DFT results

formula; space group; method; result
(001) tetragonal KSrTiTaN4 surface; P4/nmm; r2SCAN; ionization potential 3.0 eV
antifluorite Be2C; -; r2SCAN; calculated least direct gap 4.65 eV
monoclinic Li2MgSnS4; Pc; r2SCAN+rVV10; "shear modulus 17 GPa; Young's modulus 44 GPa"
monoclinic Sm2(O2)(SeO3)2·2H2O; P2_1/c; r2SCAN+rVV10; "density 4.58 g/cm³; energy above competing phases 77 meV/atom"